Simulation summary

Within LAK with a full core hole on r2SCAN geometries, an O atom (neighbours Ga at 1.82 Å (which has 4 O), Zn at 1.95 Å (4 O), Ga at 2.01 Å (4 O); 2.88 Å from the defect) at an O vacancy (charge 0; the missing O was bonded to 3 Ga; nearest metals Ga at 1.5 Å, Ga at 1.5 Å, Ga at 2.0 Å, Ga at 3.2 Å and Zn at 3.3 Å) in Ga-Zn-O in the amorphous phase (Ga:Zn at. ratio 5:1) (smeared by 1 eV, energy axis anchored to the peak position measured for ZnO) (remark: not checked against measurements; a learned potential made the glass) is found to have a X-ray absorption cross-section σ at O K-edge peak 1 of 2 of 1.31 Mb and an O K-edge absorption cross section at the 2nd of 2 peaks of 0.62 Mb.

C in an interstitial site at the commensurate B20 CoSi(001)/TiN(111) interface with N termination on the TiN side (area per solute 1.15 nm², supercell with 6:15 surface cells, rotation angle 0°, in-plane strains in TiN of 1.5% and -2.4%) was studied in RPBE (remark: the same calculation in r2SCAN missed its lab check; an idealized interface, with no sites tried inside the TiN; the host has moments that may be an artifact; the interface was relaxed in a higher electronic state), where its free-surface minus interface segregation energy per solute atom (Rice-Wang, negative = embrittling), with the solute on the CoSi fracture surface equals 1.24 eV.

Aluminum replacing magnesium in ordered Mg0.25Zn0.75Se in P-43m (atomically ordered alloy) was studied in hybrid DFT (HSE06) (remark: this method missed its lab check), where its max. stable charge state q equals 1 e and its q_min (lowest stable charge state) equals 0.00 e.

Within rev-vdW-DF2, the reaction Ir(Me-amd)(CO)2* → Ir(CO)2* + Me-amd* on Ir(111) precovered with 23.0 B per nm² (1.61 nm² cell, Me-amd: N,N'-dimethylacetamidinate) (remark: the layer has a lower arrangement that the search missed; the barrier may be far too high, as the path may not begin at the reactant's lowest pose; the search may have missed a lower arrangement of the layer; DFT didn't follow the whole path) is found to have an Ir-N bond length in the transition state (breaking bond) of 2.19 Å, a modulus of the imaginary harmonic frequency of the transition structure on a rigid slab of 65 cm^-1, a net Bader charge on the adsorbate in the activated complex of -0.14 e and a zero-point energy correction to the forward activation energy of -0.06 eV.

An ordered monolayer of the thiol C18H38S (R-SH → RS* + H*, R = octadecyl, H* on a surface anion) on hexagonal La2O3, clean (0001) surface (3.74 molecules/nm², 2 per cell) was studied in BEEF-vdW on rev-vdW-DF2 geometries (remark: not checked against measurements; includes a rearrangement of the surface), where its energy change per molecule on reaction of the gas with the uncoated surface (negative if energy is released) equals -2.26 eV.

Scandium replacing gallium complexed with calcium replacing gallium in hexagonal GaN (charge +1, spin 1, about Cs symmetry, nucleus: Ga with 4 N at 1.91 to 1.99 Å, 1.99 Å from the atom with the most spin, mean of 2 alike) was studied in DD-PBE0 on HSE06 geometries (remark: the isotropic part lacks core polarization), where its isotropic hyperfine parameter a(⁶⁹Ga) equals -40.3 MHz and its ⁶⁹Ga anisotropic hyperfine parameter b (A∥ = a + 2b) equals 0.91 MHz.

an extra Ag atom in amorphous SiBCN with 8% H (charge +1, mean over cells) was studied in DD-PBE0 on r2SCAN geometries (remark: not checked against measurements; the glass is a bond-switching model; the guest binds to a flaw of the glass in some cells; the glass settles at the lowest site, which raises the barrier), where its migration energy barrier to a distance of 10 Å, referenced to the lowest site equals 1.46 eV.

Within LAK on r2SCAN geometries, an In atom (with a share of the trapped electrons; neighbours O at 2.12, 2.15, 2.17 and 2.21 Å; nearest metal In at 2.91 Å; 3.73 Å from the defect) at an O vacancy holding one H (charge -1; as H on metal; the missing O was bonded to 2 In and 2 Zn; nearest metals Zn at 1.7 Å, Zn at 2.0 Å, In at 2.3 Å, In at 2.4 Å and Ga at 3.5 Å) in amorphous indium gallium zinc oxide with an atomic ratio of In:Ga:Zn = 5:1:3 (remark: such values missed their lab check, which had only other elements; a learned potential made the glass; it may ionize in a larger cell; metals trap two of the electrons, and in HSE06 such forms are almost never as stable as charge +1) is found to have a ¹¹⁵In nuclear quadrupole coupling constant (C_Q) of -97 MHz and an EFG tensor asymmetry of 0.45.

Within DLPNO-CCSD(T)/CBS//B3LYP-D4 plus ωB97M-V/SMD solvation, the oxidative attack of aqueous ClO⁻ on the Ge–Si bond of the GeH2(OH)–SiH3 cluster model of SiGe (explicit solvation by 3 extra H2O, etchant conc. 1 M, nonconcerted oxidation, alternate mechanism to the lowest found) (remark: this method missed its lab check; only the oxidant's O transfer was searched, and its Cl transfer may be much faster; ωB97M-V's barriers for Ge and SiGe are far above those from measured etch rates) is found to have a Gibbs free energy of activation ΔG‡ at 25 °C for the greatest climb from the reactants or any previously reached minimum of 48.2 kJ mol⁻¹.

the reaction AlHI* → AlI* + H* on Al-terminated γ-TiAl(110) was studied in optB88-vdW//rev-vdW-DF2 (remark: the same calculation in rev-vdW-DF2 missed its lab check; no saddle, as the path falls straight to the products), where its maximum energy along the proposed reaction path, relative to the adsorbed reactant equals 0.15 eV.

Within optB86b-vdW on r2SCAN geometries, vanadium replacing nickel in Ni2Si in Pnma (energetically preferred site among the inequivalent ones) is found to have a V magnetic moment of 0.46 μB.

the reduction of neutral [TiF3(OH)(H2O)2] to its monoanion [TiF3(OH)(H2O)2]⁻ in water was studied in ωB97M-V/SMD//B3LYP-D4 with no outer waters and a literature proton hydration energy (remark: this method missed its lab check; the method's mean absolute error on like measurements is 0.49 V), where its standard redox potential (vs. SHE) equals -0.55 V.

Within RPBE on r2SCAN geometries, one impact of a neutral 35 eV Ar atom on Cl:Si0.5Ge0.5(100)-2×1 with one terminal Cl on each of the two atoms of every dimer (0° incidence, targeted 0.1 Å from the highest atom, which is Cl, passing 0.10 Å from Cl 2.0 Å over the top and 0.75 Å from Ge level with the top, 0 K slab) (remark: not checked against measurements; a longer run might end differently; one trajectory, not a mean) is found to have a residual energy change ΔE (relaxed slab and departed species at rest minus unperturbed slab and free projectile) of 4.92 eV.

a 4-atom Mo cluster on monolayer MoTe2 was studied in r2SCAN+rVV10 (remark: this method missed its lab check; reactions weren't searched for, so a lower one may exist), where its relative energy of the surface-bond-cleaving geometry versus the lowest-lying intact geometry equals -8.82 eV.

a single Zn adatom at a close-packed step of Ta(110) was studied in r2SCAN+rVV10 (remark: this method missed its lab check on barriers; the program warned about an electronic state; the slab's magnetism may be an artefact), where its migration barrier on the upper terrace, by hopping equals 0.199 eV, its step-edge crossing barrier for a downward hop, referenced to the adatom at the upper edge equals 0.477 eV, its ES barrier for descent by hopping, E_saddle(step) − E_saddle(terrace) equals 0.351 eV, its Eex for descent of the step (from the upper edge) equals 0.844 eV and its Ehrlich–Schwöbel barrier via atomic exchange (saddle-point energy at the step minus that on the terrace) equals 0.718 eV.

Within rev-vdW-DF2, Mo(acac)3 adsorbed on Mo(110) precovered with 8.0 CO per nm² (1.75 nm² cell, acac: acetylacetonate) (remark: this method missed its lab check on clean surfaces) is found to have an adsorbate binding energy (negative = attractive) of -3.19 eV and an adsorption energy difference from the bare surface (positive if weaker) of 3.65 eV.